Computed values

wurtzite AlN, ruthenium-for-aluminum substitution (Ru_Al), charge +2, spin 1/2, about Cs symmetry / r²SCAN on HSE06 geometries / net unpaired spin on all aluminum atoms combined: 0.06 electrons / net unpaired spin on all nitrogen atoms combined: 0.29 electrons / net unpaired spin on all ruthenium atoms combined: 0.64 electrons